amorphous In-Ga-Zn-O (In:Ga:Zn = 10:1:1), O atom (bonded to 4 In; 3.82 Å from the defect) at an O vacancy holding one H (charge +1; as H on metal; the missing O was bonded to 2 In and 1 Ga; nearest metals Ga at 2.0 Å, In at 2.3 Å, In at 2.7 Å, Zn at 3.7 Å and Ga at 3.8 Å) by r2SCAN (remark: such values missed their lab check; a learned potential made the glass) => electric quadrupole coupling constant C_Q of the O-17 nucleus -2.69 MHz, asymmetry parameter of the nuclear quadrupole interaction 0.10
amorphous In-Ga-Zn-O (In:Ga:Zn = 3:1:1), O atom (bonded to 1 In, 1 Ga and 1 Zn; to 2 In, 1 Ga and 1 Zn without the defect; 3.05 Å from the defect) at an O vacancy (charge 0; the missing O was bonded to 2 In and 1 Ga; nearest metals In at 1.4 Å, Ga at 1.8 Å, In at 2.9 Å, In at 3.3 Å and Zn at 3.5 Å) by LAK on r²SCAN geometries (remark: such values missed their lab check; a learned potential made the glass; includes a lasting rearrangement of the glass) => electric quadrupole coupling constant C_Q of the O-17 nucleus 5.37 MHz
amorphous In2O3, O atom (neighbours In at 2.07 Å (which has 5 O), In at 2.12 Å (6 O), In at 2.15 Å (6 O); 2.21 Å from the defect) at an O vacancy (charge +2; the missing O was bonded to 3 In; nearest metals In at 2.0 Å, In at 2.1 Å, In at 2.2 Å, In at 3.4 Å and In at 3.6 Å) by r2SCAN (remark: such values missed their lab check; a learned potential made the glass) => electric quadrupole coupling constant C_Q of the O-17 nucleus 5.23 MHz, asymmetry parameter of the nuclear quadrupole interaction 0.47
amorphous In-Zn oxide (In:Zn = 1:3), O atom (bonded to 1 In and 3 Zn; 3.44 Å from the defect) at interstitial H (charge -1; as a hydroxyl; nearest metals Zn at 2.3 Å, Zn at 2.4 Å, Zn at 2.5 Å, Zn at 2.5 Å and Zn at 2.5 Å) by r2SCAN (remark: such values missed their lab check; a learned potential made the glass; it may ionize in a larger cell; metals trap two of the electrons, and in HSE06 such forms are almost never as stable as charge +1) => electric quadrupole coupling constant C_Q of the O-17 nucleus -3.78 MHz, asymmetry parameter of the nuclear quadrupole interaction 0.49